- Rh6B2Sn3Bi2 in P-62m, #189, Ag at the Rh position (Ag(Rh)), 1 in 12: LDA (remark: doubtful: it includes the strain energy of another functional's geometry) substitution energy E_sub 1.6 eV
- Rh3Cu7 in C2/m, #12, (110) slab, 10.5 Å film: HSE06 workfunction 4.6 eV
- Hf2TaSe3Te3 in Cm, #8, nanosheet, 1 layer: TM workfunction 4.7 eV
- MgMnRhPt in F-43m, #216, (110) slab, 8.6 Å film: HSE06 (remark: doubtful: it includes the strain energy of another functional's geometry) specific surface energy 1.7 J m⁻²
- TiNi2Cu in P4/mmm, (110) surface, 8.6 Å film: HSE06 calculated energy band gap 0.0 eV
- BaSrBiAt in R3m, #160, K at the Sr position (K(Sr)), 1 in 7: HSE06 calculated maximum bandgap in the neighbourhood of the Fermi energy 1.037 eV, net magnetic moment of the simulation cell (spin only) 1 Bohr magnetons, maximum site-projected spin moment 0.102 Bohr magnetons
- Sc2FePt in P4/mmm, #123, (110) slab, 4.5 Å film: r2SCAN+rVV10 specific surface energy 1.9 J m⁻²
- Ba2CaYTe4 in P2/m, neutral Te vacancy (next to 3 Ba, 2 Ca and 1 Y), 32-atom cell: HSE06 electronic DOS in a window of about ±0.4 eV centered on the Fermi energy 0.318 states/eV per atom
- Zr2S in P63/mmc, Sn substituting for Zr, 1 in 16: r²SCAN substitution energy E_sub 1.1 eV
- Cu3Nb2O8 in P-1, Cl substituting for O (site 3 of 4), 12.5% Cl: HSE06 (remark: not the ground state) calculated energy gap between occupied and unoccupied states 0.895 eV, net magnetic moment of the simulation cell (spin only) 2 Bohr magnetons, maximum site-projected spin moment 0.764 Bohr magnetons
- TaSiP in P4/nmm, #129, (100) slab, 10.2 Å film: r2SCAN+SOC electronic DOS in a window of about ±0.2 eV centered on the Fermi energy 0.313 states/eV per atom
- CaIn2Ir4Sn4 in I-42m, (001) surface, 14.5 Å film: optB88-vdW electronic DOS in a window of about ±0.2 eV centered on the Fermi energy 0.447 states/eV per atom
- Ti2Ir2Sn in P4/mbm, #127, neutral vacancy on the Ir sublattice (V(Ir)), 30-atom cell: HSE06 electronic DOS in a window of about ±0.4 eV centered on the Fermi energy 0.310 states/eV per atom
- ZrGeSeTe3 in Cmc21, #36: r2SCAN-L calculated energy band gap 0.7 eV
- MgSc2Pd4Sn in R-3m, #166, (11-20) slab, 4.6 Å film: WC workfunction 3.5 eV
- HfTaVSi6 in P2, #3: vdW-DF2 electronic DOS in a window of about ±0.4 eV centered on the Fermi energy 0.296 states/eV per atom